Computed values

At the r2SCAN+rVV10 level, a surface Mo atom (bonded to 10 Mo, and to C of the adsorbate; level with the adsorbate-free surface's top heavy atom; one of 4 alike) beside reacted CF2 (split into CF (on Mo) and F (on Mo)) on adsorbate-free Mo (110) facet (areal coverage of 0.89 per square nanometer) (remark: other products may be lower) shows a shortest Mo-Mo bond distance of 2.64 angstrom, a max. Mo-Mo bond distance of 3.28 angstrom and a Mo(surface)-C(adsorbate) bond distance of 2.07 angstrom.